{"compound": "HfCl₄ + HBr → HfBrCl₃ + HCl TS (protolysis, gas phase)", "system": "singlet PES", "method": "ωB97X-D3(BJ)", "length of the Hf-Cl bond being cleaved [Å]": 2.55, "Mayer bond order for the Hf-Cl bond being cleaved": 0.63, "length of the H-Br bond being cleaved [Å]": 1.69, "Mayer bond order for the H-Br bond being cleaved": 0.46, "length of the forming Hf–Br bond [Å]": 2.73, "Mayer bond order of the incipient Hf···Br bond": 0.58}